β-gallium(III) oxide, iron dopant on a gallium site complexed with a zinc dopant on a gallium site, q = +1, S = 3/2, 4-fold and 6-fold coordinated Ga sites with mean O–Ga distances of 1.84 and 2.00 Å, approximate C1 symmetry by DD-PBE0 on HSE06 geometries (remark: the ground state is unsure) → total spin population on the Fe atoms 2.80 electrons, total spin population on the Ga atoms 0.03 electrons, total spin population on the O atoms 0.17 electrons, total spin population on the Zn atoms 0.01 electrons